Compound	System	Method	Remark	Result
In-Ga-Zn oxide (amorphous, 5:1:3 metal atomic ratio)	Zn atom (bonded to 5 O at 2.01 to 2.25 Å), undefected host, quenched structure no. 3	HSE06 on r2SCAN geometries	such values missed their lab check; a learned potential made the glass	⁶⁷Zn quadrupolar coupling constant C_Q -10.7 MHz
Si(100)-(2×1) surface with every surface dimer terminated by one H per atom	etch step (*Si)2(*SiH)SiH + H2O(g) → (*Si)(*SiH)SiH(OH) + *SiH (H2O breaking the Si-Si back bond), periodic surface cell, 1.18 nm² in area	ωB97M-V//r2SCAN+rVV10 with a CCSD(T) cluster correction	not checked against measurements	energy of adsorption before the reaction step (negative if bound) -0.24 eV; energy of the product relative to the separated reactants -0.01 eV